DFT results

According to DFT-r2SCAN, GdMgZn₂ in Fm3̄m has an interband contribution to ε_2 at 0.5 eV of 38, an interband contribution to ε_2 at 0.75 eV of 15, an interband contribution to ε_2 at 1 eV of 21, an interband contribution to ε_2 at 1.25 eV of 29, an interband contribution to ε_2 at 1.5 eV of 25 and an interband contribution to ε_2 at 2 eV of 22.